Computed values

compound & symmetry & case & functional & remark & result \\
\hline
orthorhombic LaNi & Cmcm & biaxially strained by -2% in the (001) plane & CHGNet 0.3.0 (machine-learned potential) & - & strain energy 1.741 meV/atom; direction-averaged in-plane stress σ$_{ip}$ (positive for tension) -0.606 GPa \\
tetragonal TiNb$_9$ & P4/mmm & - & GFN1-xTB (tight binding) & - & mean atomic volume 19 A^3/atom \\
tetragonal ScIrCo$_2$ & P4/mmm & lattice parameters set to ScIrRh$_2$ values & DFT (r2SCAN) & - & magnetic moment per atom 0.9 μB/atom \\
Sc2In3YSb6 & P3m1 & - & SCAN & - & calculated band gap 0.0 eV \\
triclinic C$_{10}$H$_8$Br$_2$F$_2$Sb$_2$Ni & P-1 & lattice parameters set to C$_{10}$H$_8$Br$_2$F$_2$Sb$_2$Pt values & hybrid DFT (HSE06) & doubtful & calculated band gap 0.9 eV \\
trigonal Mg$_2$Hg$_3$ZnS$_6$ & P3m1 & - & DFT (r2SCAN) & - & average electron effective mass 0.13 mₑ \\
rhombohedral Sn$_7$Si$_4$C$_3$ & R3m & - & DFT (r2SCAN) & - & theoretical density 5.259 g/cm^3; average distance from each atom to its closest neighbor 2.303 Å; lattice constant a 3.590 Å; c lattice constant 83.10 Å; Sn-site bond distance averaged over the first neighbor shell 2.755 Å \\
orthorhombic Sc$_4$Sb$_3$Se & Pmm2 & - & PET-OMat-S (machine-learned potential) & - & lowest zone-center optical phonon frequency (negative if imaginary) 67.17 1/cm \\